SrPtBi₂ [Cmmm]; HSE06; formation energy: -0.68 eV/atom
Co₂RhAl [P4/mmm]; HISS (remark: doubtful: the cell is unstable against strain in DFT); elastic constant C11: -67.74 GPa; elastic constant C12: 377.4 GPa; elastic constant C13: 77.53 GPa; elastic constant C33: 64.24 GPa; elastic constant C44: -39.42 GPa
WPd₃ [I4/mmm]; r²SCAN; density of states within about 0.2 eV of the Fermi level: 0.617 states/eV per atom; mean Fermi velocity: 4.182 10⁵ m/s
Heusler HfRu₂Sn; LDA; volume: 15.8 Å³/atom